DFT results

Compound, Symmetry, Case, Method, Remark, Work function [eV]
TaSn₃S₆Se₂, -, "neutral missing sulfur atom (v_S) (site 6 of 6) in a sheet, 36-atom supercell", WC, doubtful, 5.19
HfRuCoAl, F-43m, "(110) surface, 8.6 Å film", MS-PBEl, -, 4.22
Hf3Ru2Ni, P4/mmm, "(110) surface, 11.3 Å film", optB86b-vdW, -, 4.44
Ta3Mo, P4/nmm, "(101) surface, 9.4 Å film", LDA, -, 3.54